Calculated properties

We ran PBEsol on HSE06 geometries on Co on La's site in hexagonal La2O3 (P-3m1) (charge -2, spin 1, about C1 symmetry, nucleus: La with 7 O at 2.37 to 2.71 Å and 1 Co at 3.10 Å, 3.1 Å from the atom with the most spin) (remark: hardly checked against measurements for such a metal; the isotropic part lacks core polarization) and found that its A$_{iso}$(¹³⁹La) is -3.40 MHz and its ¹³⁹La dipolar hyperfine term A$_{dip}$ (A∥ = A$_{iso}$ + 2A_dip) is -0.52 MHz.